1. amorphous InGaZnO4 of low density (5.24 g/cm³), Zn atom (bonded to 4 O; 3.88 Å from the defect) at interstitial H (charge -1; as H on metal; nearest metals Zn at 1.6 Å, Zn at 1.8 Å, Zn at 3.3 Å, Ga at 3.4 Å and Ga at 3.7 Å): HSE06 on r2SCAN geometries (remark: such values missed their lab check; a learned potential made the glass; usually not the lowest form at this charge) ⁶⁷Zn C_Q 35.7 MHz